DFT-r2SCAN predicts that a BiRu$_2$O$_7$(110) slab in I2$_1$2$_1$2$_1$, No. 24 has a surface energy γ of 0.22 J m-2.
DFT-r2SCAN gives the triclinic AlBaGa3N6Th (1-10) surface in P1, No. 1 (remark: may be polar) a surface energy γ of 1.21 J m-2.
DFT-r2SCAN predicts that a Cs$_2$PbF$_6$(01-12) slab in P-3m1, No. 164 has a surface energy γ of 0.17 J m-2.
DFT-r2SCAN gives a CaMg$_2$Bi$_2$(0001) slab in P-3m1, No. 164 a surface energy γ of 0.54 J m-2.
DFT-PBEsol gives the (20-1) surface of silver(II) oxide (AgO) in C2/c, No. 15 a surface energy γ of 0.90 J m-2.
DFT-r2SCAN gives the (010) surface of barium thorate (BaThO$_3$) in Pnma, No. 62 a surface energy γ of 0.99 J m-2.
DFT-r2SCAN predicts that an Al$_6$TeO$_{12}$(100) slab in C2/m, No. 12 (remark: may be polar) has a surface energy γ of 1.52 J m-2.
DFT-r2SCAN predicts that a half-Heusler TaCoSn(100) slab (nonmagnetic calculation) has a surface energy γ of 2.51 J m-2.
DFT-r2SCAN predicts that an Al$_4$SiTe$_4$(121) slab in I-4, No. 82 has a surface energy γ of 0.56 J m-2.
DFT-r2SCAN predicts that a Pd$_3$In$_2$S$_2$(0001) slab in R-3m, No. 166 has a surface energy γ of 0.51 J m-2.
DFT-r2SCAN predicts that a LiSrAsO$_4$(10-10) slab in P6$_3$, No. 173 has a surface energy γ of 0.90 J m-2.
DFT-r2SCAN gives a L10 PtHg(100) slab a surface energy γ of 0.86 J m-2.
DFT-r2SCAN predicts that an Ag$_2$Hg$_3$Ga$_2$S$_2$Cl$_6$(-144) slab in P-1, No. 2 has a surface energy γ of 0.13 J m-2.
DFT-r2SCAN gives an YGeAsO$_6$(2-1-12) slab in P312, No. 149 a surface energy γ of 1.25 J m-2.
r²SCAN+rVV10 predicts that the (116) surface of Cu3GeS4 in I-42m has a surface energy γ of 0.80 J m-2.
r²SCAN+rVV10 gives a NaBiSe$_2$(221) slab in C2/c, No. 15 a surface energy γ of 0.40 J m-2.
r²SCAN+rVV10 gives the (10-17) surface of KIrSe2 in R-3m a surface energy γ of 0.70 J m-2.
DFT-r2SCAN predicts that a Ca$_3$Mg$_6$Sn$_2$Si$_3$(11-20) slab in P6$_3$/m, No. 176 has a surface energy γ of 0.82 J m-2.
DFT-r2SCAN predicts that the (10-11) surface of scandium arsenide (ScAs) in P6$_3$/mmc, No. 194 has a surface energy γ of 1.25 J m-2.
r²SCAN+rVV10 gives a KZnAs(11-23) slab in P6$_3$/mmc, No. 194 a surface energy γ of 0.62 J m-2.
r²SCAN+rVV10 predicts that a PbGeTe$_2$(01-15) slab in R3m, No. 160 has a surface energy γ of 0.39 J m-2.
DFT-r2SCAN predicts that the (321) surface of Si27As4 in I-43m (remark: perhaps lowered by a distortion) has a surface energy γ of 1.51 J m-2.
DFT-r2SCAN gives a ScTi$_2$Ru$_3$(0001) slab in P-3m1, No. 164 a surface energy γ of 2.50 J m-2.
DFT-r2SCAN predicts that a Nd$_3$ON$_2$(010) slab in Immm, No. 71 has a surface energy γ of 1.28 J m-2.